WMoO6 (Pm), sheet, 1 layer | vdW-DF-C09 (remark: doubtful) | ionisation energy 8.1 eV
β-Ga₂O₃ (C2/m), (100) surface, 17.9 Å thick film | optB86b-vdW | ionisation energy 7.2 eV
InAlSc₄N₆ (Pmmn), (010) surface, 14.2 Å thick film | optB88-vdW | ionisation energy 3.6 eV
AlGaInN₃ (P2₁), (001) surface, 9.8 Å thick film | PBEsol | ionisation energy 6.1 eV
GaLuO₃ (C2/m), (001) surface, 6.0 Å thick film | PBEsol | ionisation energy 6.4 eV
Ta₂ZnO₆ (C2), (001) surface, 17.5 Å thick film | HSE06@PBE | ionisation energy 7.4 eV
Hg₃SSeTe (P3m1), (11-20) surface, 4.5 Å thick film | PBE | ionisation energy 5.4 eV
4H-ZnSe, (10-10) surface, 3.4 Å thick film | r2SCAN | ionisation energy 6.0 eV [experiment: ZnSe (F-43m): ionisation energy = 6.76 eV]